Hf<sub>2</sub>Nb<sub>3</sub>Mo (space group Cmmm) / DFT (LDA) (remark: doubtful: it includes the strain energy of another functional's geometry) / energy relative to the composition-weighted average of Hf<sub>5</sub>Mo and Nb<sub>5</sub>Mo in their Cmmm forms: 44.10 meV atom⁻¹
HfNb4Mo (space group Amm2) / DFT (LDA) (remark: doubtful: it includes the strain energy of another functional's geometry) / energy relative to the composition-weighted average of Hf<sub>5</sub>Mo and Nb<sub>5</sub>Mo in their Cmmm forms: 34.35 meV atom⁻¹